Calculated properties

rev-vdW-DF2 predicts that the reaction Hf(NH3)Cp2Cl* → Hf(HCl)(NH2)Cp2* on Hf/N-terminated HfN(100) (remark: this method missed its lab check; only an estimate, as no saddle converged; a reactant or product has no intact minimum) has a forward barrier Ea,fwd, referenced to the adsorbed reactant of 2.17 eV. rev-vdW-DF2 predicts that N transfer from adsorbed CH₃N to the Ni/Si-terminated NiSi(010) surface (unit cell with b < a < c) to give CH₃* and N* (remark: this method missed its lab check) has a forward barrier Ea,fwd, referenced to the adsorbed reactant of 1.70 eV. optB88-vdW//rev-vdW-DF2 predicts that the reaction Rh(acac)(cod)* → Rh(acac)* + cod* on Rh(111) precovered with 7.6 O per nm² (1.57 nm² cell, acac: acetylacetonate, cod: 1,5-cyclooctadiene) (remark: the same calculation in rev-vdW-DF2 missed its lab check on clean surfaces' barriers; the layer rearranges into a higher form than its reference, and a lower one may exist; the layer has a lower arrangement that the search missed; the search may have missed a lower arrangement of the layer; only an estimate, as no saddle converged) has a forward barrier Ea,fwd, referenced to the adsorbed reactant of 1.28 eV. optB88-vdW//rev-vdW-DF2 predicts that decomposition of adsorbed Al(CH₃)₃F to adsorbed Al(CH₃)₂F and adsorbed CH₃ on Al/Ru-terminated RuAl(110) (remark: the same calculation in rev-vdW-DF2 missed its lab check; a bond is so stretched that an adsorbate may be little more than its pieces) has a forward barrier Ea,fwd, referenced to the adsorbed reactant of 0.08 eV. optB88-vdW//rev-vdW-DF2 predicts that the dissociation of adsorbed HI into adsorbed H and I on the Al-terminated (110) surface of D0₂₃-type ZrAl₃ (remark: the same calculation in rev-vdW-DF2 missed its lab check) has a forward barrier Ea,fwd, referenced to the adsorbed reactant of 0.00 eV and an ETS − E(gas-phase reactant) of -0.40 eV. r²SCAN+rVV10//rev-vdW-DF2 predicts that the decomposition of adsorbed Si₂Cl₆ to adsorbed SiCl₂SiCl₃ and adsorbed Cl on silicon-terminated C54 TiSi₂(111) with 5.1 preadsorbed iodine atoms per square nanometer (1.36 nm² surface supercell) (remark: the same calculation in rev-vdW-DF2 missed its lab check on clean surfaces' barriers; the layer rearranges into a higher form than its reference, and a lower one may exist; only an estimate, as no saddle converged) has a forward barrier Ea,fwd, referenced to the adsorbed reactant of 2.57 eV and an ETS − E(gas-phase reactant) of 2.05 eV. r²SCAN+rVV10//rev-vdW-DF2 gives the reaction SiCl3F* → SiCl2F* + Cl* on Si-terminated HfSi(210) (axes b < c < a) (remark: the same calculation in rev-vdW-DF2 missed its lab check; the saddle is mainly another motion than the bond's breaking) a forward barrier Ea,fwd, referenced to the adsorbed reactant of 0.24 eV and an ETS − E(gas-phase reactant) of -0.41 eV. r²SCAN+rVV10//rev-vdW-DF2 gives the reaction AlCpI2* → AlCpI* + I* on Al/Cu-terminated η2-CuAl(001) (axes b < c < a) (remark: the same calculation in rev-vdW-DF2 missed its lab check; an adsorbate's ring lies on the surface, and has nearly left its metal; the barrier may be too low, as DFT didn't follow the whole path) a forward barrier Ea,fwd, referenced to the adsorbed reactant of 0.37 eV. rev-vdW-DF2 predicts that the elementary step HCOOH* + * → HCOO* + H* on Ir(100) (remark: this method missed its lab check) has a forward barrier Ea,fwd, referenced to the adsorbed reactant of 0.33 eV and an ETS − E(gas-phase reactant) of -0.52 eV. r²SCAN+rVV10//rev-vdW-DF2 predicts that the reaction Al(CH3CH(CH2)CH3)(Cp)* → Al(Cp)* + CH3CH(CH2)CH3* on Al/Cu-terminated θ-CuAl2(101) (remark: the same calculation in rev-vdW-DF2 missed its lab check) has a forward barrier Ea,fwd, referenced to the adsorbed reactant of 0.73 eV. r²SCAN+rVV10//rev-vdW-DF2 gives the reaction Ru(CO)5* → Ru(CO)4* + CO* on Ru(0001) precovered with 3.8 CO per nm² (1.59 nm² cell) (remark: the same calculation in rev-vdW-DF2 missed its lab check on clean surfaces' barriers; a ligand is bound by another atom than usual; it may split as it lands; the saddle is mainly another motion than the bond's breaking) a forward barrier Ea,fwd, referenced to the adsorbed reactant of 0.10 eV. r²SCAN+rVV10//rev-vdW-DF2 predicts that the reaction Co(iPr-amd)2* → Co(iPr-amd)* + iPr-amd* on Si-terminated CoSi2(111) precovered with 5.4 Cl per nm² (1.49 nm² cell, iPr-amd: N,N'-diisopropylacetamidinate) (remark: the same calculation in rev-vdW-DF2 missed its lab check on clean surfaces' barriers; includes a transfer of charge that depends on the cell, and is probably overstated; a lower path may have been missed; may be bound too weakly, as this method favours another spin) has a forward barrier Ea,fwd, referenced to the adsorbed reactant of 2.44 eV.